Calculated properties

## Hf4NO [P21/c], (110) surface, 9.3 Å film
LDA results
density of states within about 0.2 eV of the Fermi level: 0.767 states/eV per atom

## AlCu2Mn Heusler alloy [Fm-3m], Si_Al center, 25% Si
HSE06 results
remark: doubtful: the k-mesh, or the interpolation on it, may be too coarse
density of states within about 0.4 eV of the Fermi level: 0.267 states/eV per atom
spin polarisation near the Fermi level: -5.69 %